- adsorbed NH₂ on clean CoSi₂(111) with a Si–Co–Si triple layer as the outermost layer, molecularly adsorbed at 0.91 per nm²: r2SCAN+rVV10 shortest bond from adsorbate N to surface Co 2.06 angstrom, shortest bond from adsorbate N to surface Si 1.77 angstrom, largest change in N-H bond length on adsorption -0.012 angstrom
- amorphous SiO2 with 4.1 OH per nm², reaction C5H15N2OSi* + H* → C5H16N2OSi at a full inhibitor layer of tris(dimethylamino)(methyl)silane (bound by SiMe(NMe2)3 + H* → SiC5H15N2* + C2H7N; 1.4 per nm²), 1.45 nm² cell: optB88-vdW//r2SCAN+rVV10 (remark: r2SCAN+rVV10 missed its lab check on layers' densities and losses; one patch of a glass that a learned potential made; the slab has a lower form) reaction energy after desorption of the gaseous product 5.21 eV
- amorphous HfO₂ with 6.7 OH per 100 Å² of surface, reaction O-H* + HfCp2Me2 → O-Hf(C5H5)Me2* + CpH (HfCp2Me2 = bis(cyclopentadienyl)dimethylhafnium) at a full inhibitor layer of trimethoxy(propyl)silane (bound by Si(nPr)(OMe)3 + H* → SiC5H13O2* + CH4O; 2.5 per nm²), less one molecule per cell,, 1.19 nm² of surface per supercell: HSE06-D3(BJ)//r2SCAN+rVV10 (remark: not checked against measurements; one patch of a glass that a learned potential made) reaction energy from the separated reactants to the adsorbed products -0.08 eV, overall energy change of reaction from isolated reactants to isolated products 0.17 eV
- pristine C54 TiSi₂(001), Cl atom (in Cl3Si; bonded to Si, and to Ti of the surface; one of 2 alike) of reacted SiCl4 (split into Cl3Si (on Si and Ti) and Cl (on Ti)), adsorption density 0.64 nm⁻²: r2SCAN ΔSCF on r2SCAN+rVV10 geometries (remark: its lab check passed, but had no case like this; the thin slab distorts; the surface is metastable, as it has a lower form; other products may be lower) Cl 2p3/2 binding energy (referenced to the Fermi level, calibrated to one measured line) 200.20 eV
- layered hexagonal (held flat) Al0.75Sc0.25N with La on 16.7% of the cation sites, clamped to the wurtzite phase's (0001) plane at 0% biaxial strain, one quasi-random Al28Sc12La8N48 cell: PBEsol (remark: not checked against measurements) a-axis lattice parameter 3.367 angstrom, c 4.833 angstrom
- 4H-SiC (P63mc), Ni on Si's site, on the hexagonal site of Si, net spin 1 μB at charge +1 and 2 μB at charge 0: HISS (remark: such values missed their lab check) vertical photoluminescence energy for electron capture at charge +1 2.90 eV, vertical excitation energy from the defect level to the CBM, initial charge state 0 3.52 eV, vertical emission energy for recombination of a valence band hole with the defect in charge state 0 0.16 eV, vertical excitation energy from the VBM to the defect level, initial charge state +1 0.78 eV
- amorphous InGaZnO4 with 6.9 OH per nm², Hf atom (bonded to 4 Cl, and to 2 O of the surface) of intact adsorbed HfCl4, coverage 0.86 per nm²: HSE06 ΔSCF on r2SCAN+rVV10 geometries (remark: its lab check passed, but had no case like this; one small patch, and a learned potential made the glass; the surface is metastable, as it has a lower form; its calibration, in a metal, may not carry over; a bond of the surface opens; less sure for a transition metal in a compound) Hf 4f7/2 XPS peak position on a binding-energy scale zeroed at the adsorbate-free surface's vacuum level and calibrated with one measured line 21.30 eV
- interstitial Cl in a stack of amorphous HfO₂ between TiN(001) electrodes with 5.2 extra O per nm², 2.3 Å from the outermost atomic plane of the electrode at interface 1, 8.6×10¹³ cm⁻²: r2SCAN (remark: one site in one model; the defect moves or rebonds away from this site) Bader charge transfer from defect to electrode, in electrons gained by the electrode -0.64, nearest-neighbor distance of the Cl atom, to Ti 2.43 angstrom, net Bader charge of the Cl atom -0.69 e